First-principles data

crystal & case & theory & remark & infrared intensity (per cell, field normal to the surface) [km/mol] \\
\hline
α-quartz SiO2(10-10) with 7.6 vicinal silanols per nm² & band of the antisymmetric deformation of CH3 bonded to Si (6 modes per cell) at the reacting site after the step O-H* + SiMe3(NMe2) → O-SiMe3* + HNMe2, 1.3 nm² cell & HSE06-D3(BJ) & not checked against measurements; the product may have lower forms & 9.6 \\
Si(100)-(2×1), with one H on each dimer atom & band of the skeletal bend at CH bonded to two C (the lower in wavenumber of 2 such; one mode per cell) at the reacting site after the step Si-H* + CoCp2 → Si-C5H5* + CoH(C5H5), 1.2 nm² cell & PBEsol & not checked against measurements; the product may have lower forms & 0.2 \\
hydroxylated monoclinic HfO2(-111) with terminal and bridging OH densities of 2.3 and 2.3 nm⁻² respectively & band of the O-H stretch of weakly hydrogen-bonded OH bonded to Al and Hf (one mode per cell) at the reacting site after the step O-H* + AlEt3 → O-AlEt2* + C2H6, 1.3 nm² cell & PBEsol & not checked against measurements; the product may have lower forms & 3.2 \\
(0001)-oriented β-Si3N4 with 6.0 NH2 and 6.0 NH surface species per nm² & band of the antisymmetric N-H stretch of weakly hydrogen-bonded NH2 bonded to Hf and Si (2 modes per cell) at the reacting site after the step N-HfCl3* + N2H4 → N-HfCl2(NHNH2)* + HCl (earlier: HfCl4 binds at N-H and loses Cl as HCl), 1.5 nm² cell & rev-vdW-DF2 & not checked against measurements; the product may have lower forms & 13 \\